First-principles data

At the r2SCAN level, hexagonal ordered WSe1.5S0.5 [P-6m2] (remark: or more) shows a hole effective mass in the heaviest direction of 50 mₑ. At the LDA level, hexagonal V2BeC2 (vanadium beryllium carbide) [P6_3/mmc] shows a crystal density of 5.58 g/cm³ and a density of states at the Fermi level of 0.56 per eV per atom. At the HSE06 level, tetragonal Pb2ZrTiO6 (PZT 50/50) [I4mm] shows a calculated E_g^dir of 3.87 eV. At the PBEsol level, cubic NaBaCoH6 (sodium barium cobalt hydride) [F-43m] shows a largest e_33 over all crystal orientations of 0.48 C/m2, a highest longitudinal piezoelectric charge constant of 16.7 pC/N, a g_33,max of 168.6 mV m/N, a max. piezoelectric shear coefficient d_shear of 29.0 pC/N, a hydrostatic piezoelectric charge coefficient of 0.0 pC/N and a maximum electromechanical coupling coefficient k_t² of 4.4 %. At the r2SCAN+D4 level, trigonal intermetallic Li3Rh [P-3m1] shows a resistivity scaling figure of merit ρ_0 × λ (worst axis) of 26.0 10⁻¹⁶ Ω m² and a plasma frequency anisotropy ω_p,max/ω_p,mid of 1.9. When KN3 (I4/mcm) is measured, the formation enthalpy is -1.4 kJ/mol (298 K). According to PBE, rhombohedral KN3 (potassium azide) [R-3m] has a ΔE_f of -0.1 eV/atom. According to r2SCAN+U, hexagonal NaAgCo2O4 (sodium silver cobalt oxide) [P-6m2] has a volume of 10 Å³/atom. According to r2SCAN, tetragonal intermetallic NiAl5 [I4/mcm] has a volume of 15 Å³/atom. In experiments on CuS (P63/mmc), the formation enthalpy is -53.1 kJ/mol (298 K). According to r2SCAN+rVV10, orthorhombic copper(II) sulfide has a ΔE_f of -0.3 eV/atom. According to r2SCAN, TaSeS [P3m1] has a magnetic moment of 0.0 μB/atom. According to a learned potential, harmonic, on a structure that the potential relaxed and DFT didn't, orthorhombic intermetallic Cs2K2AuBi [Cmcm] (element: Cs) has a MLIP-predicted lowest ω_opt(Γ) (< 0 if imaginary) of 24 cm-1, an ω_max(Γ) (MLIP, no LO-TO splitting) of 138 cm-1, a phonon ω_min over cell-doubling q (ML potential, < 0 if imaginary) of 5 cm-1, a frequency of the most unstable phonon mode with a machine-learned interatomic potential (negative, or 0 if all modes are stable) of 0 cm-1, a highest phonon wavenumber calculated with a machine-learning force field of 138 cm-1 and a mean phonon frequency ⟨ω⟩ (MLIP) of 63 cm-1. According to r2SCAN, monoclinic Cs2Na3(CN2)2(N3) [Cm] has a magnetic moment of 0.0 μB/atom. At the r2SCAN+rVV10 level, cubic intermetallic YGa3 [Pm-3m] shows a volume of 19 Å³/atom. At the HSE06 with spin-orbit coupling level, trigonal CdSb2Po2Br4 [P3m1] shows a fraction of the CBM spin texture along a single axis (HSE06) of 50 %, a HSE06 spin-splitting energy ΔE at the CBM of 7 meV, an energy gap E_g from the HSE06 hybrid functional with spin–orbit interaction of 0.40 eV, a fraction of the valence-band-edge spin texture along a single axis (HSE06) of 50 %, a VB-edge spin splitting Δ_v from HSE06 of 136 meV and a CBM Rashba splitting coefficient calculated with HSE06 of 0.48 eV Å. At the r2SCAN+rVV10 level, monoclinic ZrMoTe4 (zirconium molybdenum telluride) [P2/m] shows a volume of 29 Å³/atom. According to HSE06 with spin-orbit coupling, BiBrF2 [Aem2] has a fraction of the CBM spin texture along a single axis (HSE06) of 100 %, a HSE06 spin-splitting energy ΔE at the CBM of 295 meV, an energy gap E_g from the HSE06 hybrid functional with spin–orbit interaction of 2.20 eV, a fraction of the valence-band-edge spin texture along a single axis (HSE06) of 100 %, a VB-edge spin splitting Δ_v from HSE06 of 2 meV and a CBM Rashba splitting coefficient calculated with HSE06 of 0.96 eV Å. At the PBEsol level, hexagonal SrRhP (strontium rhodium phosphide) [P-6m2] shows a crystal density of 5.85 g/cm³ and a density of states at the Fermi level of 0.86 per eV per atom. According to r2SCAN, cubic SrIrAs (strontium iridium arsenide) [P2_13] has an unscreened plasma frequency ω_p from the r²SCAN functional of 2.56 eV, an electrical resistivity of a square nanowire 8 nm wide at 300 K (r2SCAN) of 74.5 μΩ·cm, a r2SCAN electron-phonon resistivity at 77 K in the Ziman approximation of 7.71 μΩ·cm, a phonon-limited (1/ρ)(dρ/dT) at T = 300 K from r2SCAN of 0.35 % per K, an electron transport lifetime τ_tr at 300 K (Drude model, r2SCAN) of 17.7 fs and a maximum-to-minimum directional resistivity ratio from the r²SCAN functional of 1. According to r2SCAN, hexagonal Mg3B2 (magnesium boride) [P6_3/mmc] has a crystal density of 2.16 g/cm³, an energy relative to competing phases of 18 meV/atom, a cohesive energy (E_coh) of 3.59 eV/atom and a density of states at the Fermi level of 0.21 per eV per atom. In experiments on LiAg (CsCl type, Pm-3m), the density is 5.99 g/cm³. According to optB86b-vdW, tetragonal intermetallic LiAg [I4_1/amd] has a crystal density of 5.99 g/cm³, an energy relative to competing phases of -15 meV/atom and a density of states at the Fermi level of 0.31 per eV per atom. According to r2SCAN, cubic Y3BiO6 (yttrium bismuth oxide) [Ia-3] has a calculated E_g^dir of 2.83 eV. At the HSE06 level, Ca2PbO4 [Pbam] shows a ΔE_f of -2.1 eV/atom. At the r2SCAN level, tetragonal intermetallic SrMg5Sn3 [P4/mmm] shows a crystal density of 4.04 g/cm³, a cohesive energy (E_coh) of 2.56 eV/atom and a density of states at the Fermi level of 0.263 per eV per atom. According to r2SCAN, monoclinic Bi2GaSe4Cl [C2/m] has a ΔE_f of -0.6 eV/atom.